DFT results

We ran B3LYP-D4/C-PCM with no outer waters on aqueous [Ga(NO3)(OH)(H2O)4]⁺ (octahedral, singlet, ligand bound by 1 O; ligand, in any protonation state: nitrate) and found that its highest harmonic vibrational frequency is 3817 cm⁻¹.

We ran B3LYP-D4/C-PCM with no outer waters on [Fe(S₂O₃)(H₂O)₅]⁺(aq) (octahedral, sextet, ligand bound by 1 S; ligand, in any protonation state: thiosulfate) and found that its highest harmonic vibrational frequency is 3814 cm⁻¹.

We ran B3LYP-D4/C-PCM with no outer waters on [In(H₂PO₂)(H₂O)₅]²⁺ in aqueous solution (octahedral, singlet, ligand bound by 1 O; ligand, in any protonation state: hypophosphite) and found that its highest harmonic vibrational frequency is 3793 cm⁻¹.

We ran B3LYP-D4/C-PCM with no outer waters on [Co(C₂H₄NO₂)(OH)(H₂O)₃] in water (octahedral, quartet, ligand bound by 1 amine N and 1 carboxyl O; ligand, in any protonation state: glycinate) and found that its highest harmonic vibrational frequency is 3838 cm⁻¹.

We ran B3LYP-D4/C-PCM with no outer waters on [CuO(H₂O)₄]⁺(aq) (square pyramidal, triplet) and found that its highest harmonic vibrational frequency is 3837 cm⁻¹.

When [BiCl₂(H₂O)₆]⁺(aq) (spin singlet, dodecahedral coordination) is calculated with B3LYP-D4/C-PCM with no outer waters, the highest harmonic vibrational frequency is 3834 cm⁻¹.

We ran B3LYP-D4/C-PCM with no outer waters on the aqueous [CoF₄(OH)(H₂O)]²⁻ ion (geometry: octahedral, multiplicity: 1) and found that its highest harmonic vibrational frequency is 3787 cm⁻¹.

When [YF(OH)(H₂O)₆]⁺(aq) (spin singlet, dodecahedral coordination) is calculated with B3LYP-D4/C-PCM with no outer waters, the highest harmonic vibrational frequency is 3842 cm⁻¹.

We ran B3LYP-D4/C-PCM with no outer waters on [Cd(C₂H₇NO)(H₂O)₄]²⁺ in aqueous solution (octahedral, singlet, ligand bound by 1 alcohol OH and 1 amine N, protonated at coordinated alcohol O; ligand, in any protonation state: ethanolamine) and found that its highest harmonic vibrational frequency is 3830 cm⁻¹.

We ran B3LYP-D4/C-PCM with no outer waters on aqueous [Hf(H2O)8]⁴⁺ (square antiprismatic, singlet) and found that its highest harmonic vibrational frequency is 3802 cm⁻¹.

We ran B3LYP-D4/C-PCM with no outer waters on the [Cu(C₂H₂N₃)₂]⁻ anion in water (linear, singlet, ligand bound by 2 ring N; ligand, in any protonation state: 1,2,4-triazole) and found that its highest harmonic vibrational frequency is 3244 cm⁻¹.

We ran B3LYP-D4/C-PCM with no outer waters on [Ce(C₂H₄NO₂)(OH)(H₂O)₅]⁺(aq) (distorted dodecahedral, doublet, ligand bound by 1 amine N and 1 carboxyl O; ligand, in any protonation state: glycinate) and found that its highest harmonic vibrational frequency is 3845 cm⁻¹.

When [Cr(C₆H₄O₂)(H₂O)₄]⁺(aq) (octahedral, quartet, ligand bound by 2 phenolic O; ligand, in any protonation state: catecholate) is calculated with B3LYP-D4/C-PCM with no outer waters, the highest harmonic vibrational frequency is 3810 cm⁻¹.

We ran B3LYP-D4/C-PCM with no outer waters on the [Zn(SO₄)(OH)(H₂O)₄]⁻ anion in water (octahedral, singlet, ligand bound by 1 sulfuryl O; ligand, in any protonation state: sulfate) and found that its highest harmonic vibrational frequency is 3836 cm⁻¹.

When the [Ce(C₁₀H₁₂N₂O₈)(H₂O)₂]⁻ anion in water (distorted dodecahedral, doublet, ligand bound by 2 amine N and 4 carboxyl O; ligand, in any protonation state: ethylenediaminetetraacetate) is calculated with B3LYP-D4/C-PCM with no outer waters, the highest harmonic vibrational frequency is 3840 cm⁻¹.

We ran B3LYP-D4/C-PCM with no outer waters on aqueous [In(C2H3N3)(OH)(H2O)4]²⁺ (octahedral, singlet, ligand bound by 1 ring N, protonated at ring N; ligand, in any protonation state: 1,2,4-triazole) and found that its highest harmonic vibrational frequency is 3806 cm⁻¹.